Calculated properties

Ga2Se2S (Cm, monoclinic) was studied in HSE06+D3(BJ), where its calculated band gap E_g equals 1.9 eV.
Within HSE06, Lu3C2 (P-3m1, trigonal) is found to have a second-order elastic constant C33 of 79.79 GPa, a second-order elastic constant C44 of 9.74 GPa, a Voigt-Reuss-Hill Poisson ratio ν_VRH of 0.277, a speed of sound (longitudinal, polycrystalline) of 3.360 km/s, a transverse elastic wave velocity in the polycrystal of 1.867 km/s and a Debye temperature derived from elastic moduli of 229.4 K.
Sc2SiTe (R-3m, rhombohedral) (ε_biax = -1% in the (10-10) plane) was studied in PET-OMat-S (machine-learned potential) (remark: without LO-TO splitting), where its highest optical phonon frequency at Γ equals 309 cm^-1.
Within PBEsol, Hf2C (R-3m, rhombohedral) is found to have a basal-plane ρλ of 12.53 10⁻¹⁶ Ω m² and a product of resistivity and electron mean free path along the c direction of 16.69 10⁻¹⁶ Ω m².
Within HSE06, AsNO (Cc, monoclinic) is found to have a calculated minimum vertical band gap of 4.824 eV.
spinel zinc gallium oxide (Fd-3m, cubic) ([110] axis strained uniaxially by -1.5%) was studied in SevenNet-0+D3(BJ) (machine-learned potential), where its cell volume per atom equals 11 Å³ per atom.
YCo4Ga (F-43m) was studied in r2SCAN, where its cell volume per atom equals 14 Å³ per atom.
In the lab, BiSCl (Pnma) shows a density of 6.04 g/cm³ (298 K, X-ray). Within HSE06+D3, bismuth thiochloride (P21/m, monoclinic) is found to have a density ρ of 5.253 g/cm^3, an avg. NN distance r_NN of 2.701 Å, a lattice parameter a of 5.959 Å, a unit-cell parameter b of 4.049 Å, a lattice parameter c of 7.246 Å and a β angle of the conventional unit cell of 90.68 °.
InAl4BP6 (P3m1, trigonal) (at the lattice parameters of InAl4BAs6) was studied in HSEsol+SOC, where its calculated band gap E_g equals 0.8 eV.
BeZnHg4Se4Te2 (Cm) (at 4 GPa) was studied in HSE06, where its calculated band gap E_g equals 0.7 eV.
Within DD-r²SCANH, CdHgZn2S4 (R3m, rhombohedral) ([11-20] axis strained uniaxially by -4.5%) is found to have a calculated minimum vertical band gap of 1.840 eV.
HfSn3O8 (P-4m2, tetragonal) ([001] axis strained uniaxially by -0.5%) was studied in optB88-vdW, where its cell volume per atom equals 14 Å³ per atom.